First-principles data

Y2AuAl8 in P4/mmm was studied in r2SCAN meta-GGA, where its ρ × λ (worst axis) equals 29.3 ×10⁻¹⁶ Ω m². Ni2Ta11Se8 in Pnnm was studied in r2SCAN meta-GGA, where its ρ × λ (worst axis) equals 88.8 ×10⁻¹⁶ Ω m² and its spin polarization of the current equals 8 %. MnTe2 in Pnnm was studied in r2SCAN meta-GGA, where its ρ × λ (worst axis) equals 204 ×10⁻¹⁶ Ω m². Within r2SCAN meta-GGA, MnPdPtZn in I-4m2 is found to have a ρ × λ (worst axis) of 32.2 ×10⁻¹⁶ Ω m². UPt3 in P63/mmc was studied in r2SCAN meta-GGA, where its ρ × λ (worst axis) equals 20.6 ×10⁻¹⁶ Ω m² and its spin polarization of the current equals -9 %. Within r2SCAN meta-GGA, Y4MgZn3 in Pmmm is found to have a ρ × λ (worst axis) of 16.0 ×10⁻¹⁶ Ω m². Within r2SCAN meta-GGA, Pd4Cu5Au2 in C2/m is found to have a ρ × λ (worst axis) of 13.4 ×10⁻¹⁶ Ω m². La2Pt4Sn3Sb in P-4m2 was studied in r2SCAN meta-GGA, where its ρ × λ (worst axis) equals 27.8 ×10⁻¹⁶ Ω m². Within r2SCAN meta-GGA, Sr5IrAg in C2/c is found to have a ρ × λ (worst axis) of 66.1 ×10⁻¹⁶ Ω m². Within r2SCAN meta-GGA, Ba2Pt6SnP in C2/m is found to have a ρ × λ (worst axis) of 44.6 ×10⁻¹⁶ Ω m². MnZn6Ga2 in C2/m was studied in r2SCAN meta-GGA, where its ρ × λ (worst axis) equals 18.0 ×10⁻¹⁶ Ω m². YMg5Ag2 in Immm was studied in r2SCAN meta-GGA, where its ρ × λ (worst axis) equals 14.0 ×10⁻¹⁶ Ω m².